DFT results

Calculations on Sc2ZrTiCo4 (P4/mmm) with DFT (r2SCAN) (remark: doubtful) yield a volume per atom of 15.2 Å^3/atom.
With DFT (r2SCAN), we obtain for SiCO₄ (#1) a volume per atom of 11.9 Å^3/atom.